Simulation summary

Q: What does PBEsol give for the band of the O-H stretch of OH bonded to Si (one mode per cell) at the reacting site before the step O-H* + O-Hf(OH)3* → (O)2Hf(OH)2* + H2O (earlier: HfCl4 binds at O-H and loses Cl as HCl, then H2O replaces the grafted group's Cl with OH, releasing HCl (three times)) on amorphous SiO2 with 4.1 OH per nm² (1.5 nm² cell) (remark: not checked against measurements; one small patch, and a learned potential made the glass; rough, from few k-points)?
A: The IR intensity per cell summed over both in-plane directions is 110 km/mol.